First-principles data

r2SCAN meta-GGA predicts that the 12 non-hydroxyl O atoms (those within 4 Å of the defect) at interstitial H (charge +1; as a hydroxyl; nearest metals Zn at 2.4 Å, Zn at 2.5 Å, In at 2.6 Å, Zn at 2.6 Å and Zn at 3.0 Å) in amorphous In-Zn oxide (In:Zn = 2:1) (remark: not checked against measurements; a learned potential made the glass; without the cell's charged background, about 0.2 eV higher per unit of positive charge) has an average initial-state O 1s core-level binding energy shift relative to the same atoms in the defect-free structure of 0.06 eV.